r²SCAN on HSE06 geometries predicts that Ta on Si's site in diamond cubic Si (space group Fd-3m) (charge 0, spin 1/2, about D2d symmetry, nucleus: Si with 4 Si at 2.35 to 2.36 Å, 3.88 Å from the atom with the most spin, mean of 4 alike) (remark: the isotropic part lacks core polarization) has an isotropic ²⁹Si hyperfine coupling a of -1.30 MHz and an axial ²⁹Si hyperfine coupling b (A∥ = a + 2b) of 0.08 MHz. r²SCAN+rVV10 gives the polar Pca2₁ phase of HfO2 with 6.25 cat.% Be and compensating vacancies on 3.12% of O sites (no applied stress, one SQS realization with cell contents Hf30Be2O62) (remark: not checked against measurements) a Hill bulk modulus of 207 GPa and a Hill shear modulus of 100 GPa. ωB97X-D3(BJ) predicts that gaseous EtNH2 (name: ethylamine) has a Hirshfeld charge on the CH3 group of -0.01 e, a Hirshfeld charge on the CH2 group of 0.05 e and a Hirshfeld charge on the NH2 group of -0.04 e. B2GP-PLYP-D3(BJ)//ωB97X-D3(BJ) gives the dissociation of CI2 into CI and I in the gas phase (remark: not checked against measurements) a bond dissociation energy at 0 K of 2.08 eV. r²SCAN+rVV10 gives a free-standing (101) film of 6 cation layers cut from tetragonal (P42/nmc) ZrO2 (indexed on a 3.6 × 3.6 × 5.2 Å cell, bare, doped with 1 La for Zr and 1 interstitial H per 45 Å² cell, dopants in the middle layers) (remark: not checked against measurements; the k-mesh can miss a band edge) an ionisation energy (face with the higher vacuum level) of 7.18 eV, an ionisation energy (face with the lower vacuum level) of 6.85 eV, an electron affinity (face with the higher vacuum level) of 3.11 eV, an electron affinity (face with the lower vacuum level) of 2.77 eV and a theoretical band gap (counting any surface states) of 4.08 eV. r²SCAN gives the (Li_Zn + S_O) complex in wurtzite ZnO (charge -1, atom: Zn with 3 O at 1.97 to 1.98 Å and 1 S at 2.23 Å, 2.2 Å from the defect) a Bader charge of Zn (ground state) of 1.18 e and a change in the Bader charge of Zn (from the perfect crystal) of -0.09 e. RPBE gives an N atom with a dangling bond and two back bonds to Si near the boundary between nitridated SiO2 and the (001) Si substrate (1.9 Å into the amorphous SiO2 from interface 2, total charge 0, reaction: N-H + H′2 → N-H′ + HH′) (remark: one path at one site in one model; the same calculation in HSE06 missed its lab check) a forward barrier of 3.53 eV, a reverse barrier of 3.52 eV and a reaction energy (final less initial state) of 0.00 eV. optB86b-vdW on r²SCAN geometries gives interstitial Co in Nb (space group Im-3m) (remark: not checked against measurements) a solution energy (against bulk Co) of 2.03 eV. LAK ΔSCF on r²SCAN geometries gives an In atom (with a share of the trapped electrons; neighbours O at 2.17, 2.20 and 2.20 Å; nearest metal Zn at 2.54 Å; 2.87 Å from the defect) at an O vacancy (charge 0; the missing O was bonded to 2 In, 1 Ga and 1 Zn; nearest metals Ga at 2.0 Å, Zn at 2.5 Å, In at 2.6 Å, In at 2.9 Å and Zn at 3.3 Å) in amorphous InGaZnO4 of low density (4.75 g/cm³) (remark: not checked against measurements; a learned potential made the glass) a core-level In 3d binding-energy shift (relative to its element's mean in the defect-free film) of -0.23 eV. scalar-relativistic r²SCAN gives a neutral F atom interacting with a neutral Ir atom in vacuum (lowest-lying state found, central collision (b = 0), energy in the centre-of-mass frame) (remark: not checked against measurements) a distance of closest approach (at 1000 eV) of 0.503 Å and a distance of closest approach (at 3000 eV) of 0.3432 Å. RPBE on r²SCAN geometries predicts that gold in place of an ruthenium atom in amorphous Ru50Ta50 (averaged over the different sites) (remark: the same calculation in r2SCAN missed its lab check; a learned potential made the glass; only 1 site gave a value; sites were chosen for an easy hop of the host's atom) has an activation energy of the vacancy hop relative to Ru's own (barrier difference less binding) of -0.55 eV. rev-vdW-DF2 predicts that atomic O adsorbed on Co/Si-terminated CoSi2(110) has a shortest bond from adsorbate O to surface Si of 1.70 Å. B2GP-PLYP-D3(BJ)//ωB97X-D3(BJ) gives the gas-phase EI fragmentation pathway AlCl2 + e⁻ → AlCl + Cl⁺ + 2e⁻ (remark: not checked against measurements) a thermochemical threshold energy at 0 K of 15.88 eV. RPBE predicts that Si substituting for Al at the Σ3 (111)[1-10] symmetric tilt grain boundary in CsCl-type NiAl (1.76 solute atoms per nm²) (remark: not checked against measurements) has a segregation energy from the same sort of site in bulk NiAl (negative if bound) (most stable site) of -0.16 eV. r²SCAN+rVV10 gives an Al atom (bonded to 4 C; one of 2 alike) of gaseous trimethylaluminium dimer (Al2Me6) (isolated molecule) a shortest bond length Al-C of 1.95 Å and a longest bond length Al-C of 2.13 Å. a collision-limit estimate on r²SCAN-D4//PBE0-D3(BJ) predicts that the gas-phase reaction ZrCp(OH)3 → ZrCp(OH)2 + OH (remark: not checked against measurements) has a log10 of an upper bound on the high-pressure rate constant in s⁻¹ (200 °C) of -36.8, a log10 of an upper bound on the high-pressure rate constant in s⁻¹ (300 °C) of -27.6 and a log10 of an upper bound on the high-pressure rate constant in s⁻¹ (400 °C) of -21.1. r²SCAN+rVV10 predicts that a Sn atom (bonded to 4 O, and to O of the surface) of intact adsorbed Sn(OMe)4 on (0001)-oriented α-Al2O3 with its surface hydroxylated to 15.3 bridging OH per nm² (θ = 0.73 nm⁻²) has a shortest bond length Sn-O of 1.99 Å, a longest bond length Sn-O of 2.03 Å, a bond length Sn-O (to the surface) of 2.08 Å and a height above the adsorbate-free surface's top heavy atom of 2.2 Å. ωB97M-V//PBE0-D3(BJ) gives the gas-phase reaction VBr4 + NH3 → VBr3(NH2) + HBr (remark: not checked against measurements) a reaction enthalpy at 298 K of 29.1 kJ/mol, a Gibbs energy of reaction at 298 K and 1 bar of 23 kJ/mol, a Gibbs energy of reaction at 500 K and 1 bar of 17 kJ/mol and a Gibbs energy of reaction at 700 K and 1 bar of 11 kJ/mol. harmonic transition-state theory on optB88-vdW//rev-vdW-DF2 gives the formation of SiCl2CH3* and an adsorbed chlorine atom from SiCl3CH3* on silicon-terminated C49-type TiSi2(021) (Miller indices for a < c < b) (remark: the same calculation in rev-vdW-DF2 missed its lab check on barriers) a log10 of the forward rate constant in s⁻¹ (200 °C) of 3.9, a log10 of the forward rate constant in s⁻¹ (300 °C) of 5.3, a log10 of the forward rate constant in s⁻¹ (400 °C) of 6.3, a log10 of the backward rate constant in s⁻¹ (300 °C, per site at unit coverages) of -3.0 and a log10 of the reaction probability per collision from the gas (300 °C) of -6.8. PBEsol + Boltzmann transport gives CsCl-type RhBe (remark: the same calculation in r2SCAN missed its lab check) an electron mean free path at 295 K, as ρλ over the phonon-limited resistivity of 8.80 nm and a current-weighted electron mean free path at 295 K of 9.55 nm. HSE06 on r²SCAN+rVV10 geometries gives a free-standing (110) film of 8 cation layers cut from polar orthorhombic (Pca21) Hf0.5Zr0.5O2 (polar axis c, Hf and Zr in alternate planes, at +1.5% biaxial strain, bare) (remark: not checked against measurements; the k-mesh can miss a band edge) an ionisation energy (mean of both faces) of 6.66 eV, an electron affinity (mean of both faces) of 1.48 eV and a theoretical band gap (counting any surface states) of 5.18 eV. PBE0-D3(BJ)//ωB97X-D3(BJ) predicts that dissociative ionization of gas-phase CoClBr by electron impact to give CoBr⁺ + Cl + 2e⁻ (remark: not checked against measurements) has a thermochemical threshold energy at 0 K of 12.64 eV. unimolecular rate theory on ωB97M-V//PBE0-D3(BJ) predicts that gaseous CF3CHO (10 Pa in 100 Pa of N2) (remark: this method missed its lab check on main-group rates; faster routes may be missing) has a log10 of an upper bound on the total one-step unimolecular decomposition rate in s⁻¹ (100 °C) of -30.2, a log10 of an upper bound on the total one-step unimolecular decomposition rate in s⁻¹ (200 °C) of -20.2, a log10 of an upper bound on the total one-step unimolecular decomposition rate in s⁻¹ (300 °C) of -13.9, a log10 of an upper bound on the total one-step unimolecular decomposition rate in s⁻¹ (400 °C) of -9.6 and a temperature at which an upper bound on the total one-step unimolecular decomposition rate reaches 0.01 s⁻¹ of 720 °C. PBEsol ΔSCF on r²SCAN geometries gives S on N's site next to interstitial H in wurtzite GaN (space group P63mc) (charge 0, atom: N with 4 Ga at 1.91 to 1.97 Å, 2.4 Å from the defect) (remark: such values missed their lab check) a core-level N 1s binding-energy shift (relative to the perfect crystal) of -0.37 eV.